Computed values

Formula, Symmetry, Functional, Result
Er5(BO3)2F9, C2/c, r²SCAN shifted to the HSE06 gap, refractive index at 589 nm (nearly perpendicular to the bc plane) 1.66; refractive index at 589 nm (at 3° from c) 1.69; refractive index at 589 nm (along b) 1.69
Ba2NF, I4_1/amd, r²SCAN shifted to the HSE06 gap, refractive index at 589 nm (across c) 2.31; refractive index at 589 nm (along c) 2.63